DFT results

Within HSE, K₂GeI₂Cl₂ [#139] is found to have a calculated smallest direct gap of 1.98 eV, a calculated band gap including spin-orbit coupling of 1.91 eV and a calculated Eg^dir (with SOC) of 1.91 eV. Within HSE, Pt(NH₃)₂Cl₂ [#2] is found to have a calculated smallest direct gap of 3.17 eV, a calculated band gap including spin-orbit coupling of 3.09 eV and a calculated Eg^dir (with SOC) of 3.09 eV. Within HSE, PbInSe2Br [P21/m] is found to have a calculated smallest direct gap of 2.20 eV, a calculated band gap including spin-orbit coupling of 1.71 eV and a calculated Eg^dir (with SOC) of 2.06 eV. Within HSE, Cu₂Co₃Mn₃O₁₆ [#8] is found to have a calculated smallest direct gap of 1.45 eV.